At the r2SCAN meta-GGA level, LaBr2I (P2_1/m) (remark: doubtful) shows an average electron effective mass of 6.27 m₀.

According to HSE06 hybrid DFT, SnPbMg2Se2Te2 (P3m1) ((1,1) superlattice) has an average electron effective mass of 0.34 m₀.

According to r2SCAN meta-GGA, LiLa2AuO2TeS (Pm) ((2,2) superlattice) has an average electron effective mass of 0.45 m₀.

At the r2SCAN meta-GGA level, Sn2Sb2O4ICl (Amm2) (remark: doubtful: the result may have an error that comes from the set-up or the analysis) shows an average electron effective mass of 0.39 m₀.

At the DFT (PBEsol) level, K2Na2PoTe (P4mm) ((1,1) superlattice) shows an average electron effective mass of 0.18 m₀.

At the DFT (PBEsol) level, In2SeS (P2/m) (1 + 1 superlattice) (remark: doubtful: it relaxed to a cell whose proportions differ from the given one's by over 8%) shows an average electron effective mass of 0.19 m₀.

According to r2SCAN meta-GGA, Zn2PN3 (Cmc2_1) has an average electron effective mass of 0.33 m₀.

According to DFT (PBEsol), TiGeO4 (P2_1) ((4,4) superlattice) has an average electron effective mass of 1.02 m₀.

At the DFT (PBEsol) level, Ag2ScInS4 (P2221) (2 + 2 superlattice) shows an average electron effective mass of 0.29 m₀.

At the r2SCAN meta-GGA level, CaPb2Te3 (Immm) shows an average electron effective mass of 0.17 m₀.

At the DFT (PBEsol) level, BeAl2Te4 (I-4) (remark: doubtful) shows an average electron effective mass of 1.42 m₀.

At the r²SCAN+D3(BJ) level, MgZnSn2Sb4 (I-4) (1 + 1 superlattice) shows an average electron effective mass of 0.03 m₀.

At the TASK level, Sr2H2O2ClBr (P3m1) shows an average electron effective mass of 0.45 m₀.

According to DFT-LDA, delafossite silver aluminium oxide (R-3m) has an average electron effective mass of 0.49 m₀.

At the r2SCAN meta-GGA level, ZrSnGe2O8 (Cmmm) ((1,1) superlattice) shows an average electron effective mass of 0.33 m₀.

According to r2SCAN meta-GGA, Cu2CrSbTe4 (R-3m) ((1,1) superlattice) (remark: doubtful: the gap is so narrow that the bands may be inverted) has an average electron effective mass of 0.44 m₀.

At the r²SCAN+D3(BJ) level, GaBiSe (C2/m) shows an average electron effective mass of 0.21 m₀.

At the MS1 level, ScAlTe3 (Imm2) ((1,1) superlattice) (remark: doubtful) shows an average electron effective mass of 1.58 m₀.

At the DFT (PBEsol) level, Mg2TiGeO6 (C2/m) ((1,1) superlattice) (remark: doubtful) shows an average electron effective mass of 1.20 m₀.

According to DFT (PBEsol), SnGeSi6 (P222_1) ((2,2) superlattice) has an average electron effective mass of 0.27 m₀.

According to DFT (PBEsol), Sr3MgSe2S2 (P4mm) (2 + 2 superlattice) has an average electron effective mass of 0.39 m₀.

According to r2SCAN meta-GGA, Na2SrSeS (P-3m1) ((2,2) superlattice) has an average electron effective mass of 0.28 m₀.

At the rSCAN level, Li2Au2SeS (C2/m) ((2,2) superlattice) shows an average electron effective mass of 0.44 m₀.

At the r²SCAN+D4 level, indium(II) sulfide (InS) (Pnnm) shows an average electron effective mass of 0.31 m₀. When InS (Pnnm) is measured, the electron mass is 0.4 m_e (orthorhombic).

At the DFT (PBEsol) level, SrCu2O2 (I4_1/amd) shows an average electron effective mass of 0.28 m₀.

At the HSE06 hybrid DFT level, Sc2SeSF2 (P21/m) (2 + 2 superlattice) shows an average electron effective mass of 0.44 m₀.

At the r2SCAN meta-GGA level, SrAgBiSe3 (P21/m) shows an average electron effective mass of 0.28 m₀.

According to DFT-LDA, BaLiAs (Cmcm) has an average electron effective mass of 0.16 m₀.

According to r²SCAN+D4, AlGaN2 (P3m1) ((1,1) superlattice) has an average electron effective mass of 0.25 m₀.

At the WC level, HfTiGe2O8 (I-4) ((1,1) superlattice) (remark: doubtful) shows an average electron effective mass of 5.93 m₀.

According to r²SCAN+rVV10, HfZrSn2S8 (P2/m) (1 + 1 superlattice) has an average electron effective mass of 0.43 m₀.

According to DFT (PBEsol), AgCuAl2Se2Te2 (C2) has an average electron effective mass of 0.11 m₀.